First-principles data

compound & symmetry & system & theory & remark & result \\
\hline
NaYSiO4 & #62 & absolute temperature 300 K & r2SCAN & - & κL along a 4.5 W/mK; phonon thermal conductivity along b 6.4 W/mK; phonon thermal conductivity parallel to c 5.5 W/mK \\
TiPN3 & #38 & absolute temperature 300 K & r2SCAN & - & κL along a 29 W/mK; phonon thermal conductivity along b 21 W/mK; phonon thermal conductivity parallel to c 10 W/mK \\
Sr2NiN2 (strontium nickel nitride) & #139 & absolute temperature 600 K & r2SCAN & - & κ_lat 4.3 W/mK; monoisotopic lattice thermal conductivity 4.4 W/mK; polycrystalline lattice thermal conductivity (100 nm grain size) 3.5 W/mK; lattice thermal diffusivity αL 2.0 mm²/s; volumetric heat capacity at constant volume 2.17 MJ/(m³ K); heat-capacity-weighted anharmonic phonon linewidth as a percentage of frequency 4.2 \\
PbO2 & Pnma & at 600 K & r2SCAN & - & κ_lat 2.8 W/mK; monoisotopic lattice thermal conductivity 2.8 W/mK; polycrystalline lattice thermal conductivity (100 nm grain size) 2.4 W/mK; lattice thermal diffusivity αL 0.96 mm²/s; volumetric heat capacity at constant volume 2.94 MJ/(m³ K); heat-capacity-weighted anharmonic phonon linewidth as a percentage of frequency 7.5 \\
Ba2ScGaSe5 & Cmc21 & at 600 K & r2SCAN+rVV10 & - & κ_lat 1.0 W/mK; monoisotopic lattice thermal conductivity 1.0 W/mK; polycrystalline lattice thermal conductivity (100 nm grain size) 0.87 W/mK; lattice thermal diffusivity αL 0.70 mm²/s; volumetric heat capacity at constant volume 1.47 MJ/(m³ K); heat-capacity-weighted anharmonic phonon linewidth as a percentage of frequency 3.7 \\
ZnIn2TeS3 & #10 & absolute temperature 600 K & r2SCAN+rVV10 & - & κ_lat 2.0 W/mK; monoisotopic lattice thermal conductivity 2.0 W/mK; polycrystalline lattice thermal conductivity (100 nm grain size) 1.4 W/mK; lattice thermal diffusivity αL 1.2 mm²/s; volumetric heat capacity at constant volume 1.60 MJ/(m³ K); heat-capacity-weighted anharmonic phonon linewidth as a percentage of frequency 4.8 \\
Be2SnSiP4 & #82 & absolute temperature 300 K & r2SCAN & - & κL along a 46 W/mK; phonon thermal conductivity along b 46 W/mK; phonon thermal conductivity parallel to c 37 W/mK \\
BiCoTeO6 & P-31c & at 600 K & r2SCAN+U & - & κL along a 4.6 W/mK; phonon thermal conductivity along b 4.6 W/mK; phonon thermal conductivity parallel to c 3.2 W/mK \\
Ba4O3F2 & C2/m & at 300 K & r2SCAN & - & κL along a 1.4 W/mK; phonon thermal conductivity along b 2.1 W/mK; phonon thermal conductivity parallel to c 1.4 W/mK \\
SrCaSn2O6 (strontium calcium tin oxide) & #31 & absolute temperature 600 K & r2SCAN & - & κL along a 2.6 W/mK; phonon thermal conductivity along b 2.6 W/mK; phonon thermal conductivity parallel to c 2.7 W/mK \\
ZnIn2CrO6 (zinc indium chromium oxide) & #1 & absolute temperature 600 K & r2SCAN+U & - & κ_lat 2.7 W/mK; monoisotopic lattice thermal conductivity 2.7 W/mK; polycrystalline lattice thermal conductivity (100 nm grain size) 2.2 W/mK; lattice thermal diffusivity αL 0.79 mm²/s; volumetric heat capacity at constant volume 3.43 MJ/(m³ K); heat-capacity-weighted anharmonic phonon linewidth as a percentage of frequency 5.6 \\
SrB2S4 & #14 & absolute temperature 600 K & r2SCAN & - & κ_lat 1.3 W/mK; monoisotopic lattice thermal conductivity 1.3 W/mK; polycrystalline lattice thermal conductivity (100 nm grain size) 1.1 W/mK; lattice thermal diffusivity αL 0.62 mm²/s; volumetric heat capacity at constant volume 2.02 MJ/(m³ K); heat-capacity-weighted anharmonic phonon linewidth as a percentage of frequency 3.6 \\
titanite-type CaSi2O5 & C2/c & at 600 K & r2SCAN & - & κL along a 5.1 W/mK; phonon thermal conductivity along b 5.4 W/mK; phonon thermal conductivity parallel to c 6.3 W/mK \\
NiTi2O5 (nickel titanium oxide) & #15 & absolute temperature 300 K & r2SCAN+U & - & κ_lat 8.7 W/mK; monoisotopic lattice thermal conductivity 8.7 W/mK; polycrystalline lattice thermal conductivity (100 nm grain size) 5.8 W/mK; lattice thermal diffusivity αL 2.9 mm²/s; volumetric heat capacity at constant volume 2.95 MJ/(m³ K); heat-capacity-weighted anharmonic phonon linewidth as a percentage of frequency 2.3 \\
ThCu2P2 (thorium copper phosphide) & #164 & absolute temperature 300 K & r2SCAN & - & κL along a 11 W/mK; phonon thermal conductivity along b 11 W/mK; phonon thermal conductivity parallel to c 5.3 W/mK \\
BaMn3(P2O7)2 & #14 & absolute temperature 600 K & r2SCAN+U & - & κ_lat 1.4 W/mK; monoisotopic lattice thermal conductivity 1.4 W/mK; polycrystalline lattice thermal conductivity (100 nm grain size) 1.3 W/mK; lattice thermal diffusivity αL 0.49 mm²/s; volumetric heat capacity at constant volume 2.83 MJ/(m³ K); heat-capacity-weighted anharmonic phonon linewidth as a percentage of frequency 4.5 \\
orthorhombic SiP2 & #55 & absolute temperature 300 K & r2SCAN+rVV10 & - & κ_lat 36 W/mK; monoisotopic lattice thermal conductivity 37 W/mK; polycrystalline lattice thermal conductivity (100 nm grain size) 15 W/mK; lattice thermal diffusivity αL 22 mm²/s; volumetric heat capacity at constant volume 1.63 MJ/(m³ K); heat-capacity-weighted anharmonic phonon linewidth as a percentage of frequency 0.34 \\
Sr2Zn2O2TeSe & #156 & absolute temperature 300 K & r2SCAN & - & κL along a 5.0 W/mK; phonon thermal conductivity along b 5.0 W/mK; phonon thermal conductivity parallel to c 2.1 W/mK \\
Gd3AuO6 (gadolinium gold oxide) & #2 & absolute temperature 600 K & r2SCAN & - & κL along a 3.4 W/mK; phonon thermal conductivity along b 3.7 W/mK; phonon thermal conductivity parallel to c 2.7 W/mK \\
Cu3TaSe2S2 & #35 & absolute temperature 300 K & r2SCAN & - & κL along a 5.6 W/mK; phonon thermal conductivity along b 5.2 W/mK; phonon thermal conductivity parallel to c 5.1 W/mK \\
Sr2MgBiSb (strontium magnesium bismuth antimonide) & #36 & absolute temperature 600 K & r2SCAN+rVV10 & - & κL along a 1.1 W/mK; phonon thermal conductivity along b 0.62 W/mK; phonon thermal conductivity parallel to c 0.73 W/mK \\
TaPt2 & Cmcm & at 600 K & r2SCAN & metallic, and in good metals electrons carry most of the heat; by r2SCAN, their part is 32 W/(m K) at 300 K; the lattice part leaves out scattering by electrons, so may be too high & κ_lat 1.4 W/mK; monoisotopic lattice thermal conductivity 1.4 W/mK; polycrystalline lattice thermal conductivity (100 nm grain size) 1.2 W/mK; lattice thermal diffusivity αL 0.54 mm²/s; volumetric heat capacity at constant volume 2.55 MJ/(m³ K); heat-capacity-weighted anharmonic phonon linewidth as a percentage of frequency 5.9 \\
Mg30NiFeO32 (magnesium nickel iron oxide) & #123 & absolute temperature 600 K & r2SCAN+U & - & κ_lat 15 W/mK; monoisotopic lattice thermal conductivity 15 W/mK; polycrystalline lattice thermal conductivity (100 nm grain size) 8.9 W/mK; lattice thermal diffusivity αL 3.6 mm²/s; volumetric heat capacity at constant volume 4.11 MJ/(m³ K); heat-capacity-weighted anharmonic phonon linewidth as a percentage of frequency 2.2 \\
SrCaMgSbAs & #36 & absolute temperature 300 K & r2SCAN+rVV10 & - & κL along a 2.8 W/mK; phonon thermal conductivity along b 1.9 W/mK; phonon thermal conductivity parallel to c 2.3 W/mK \\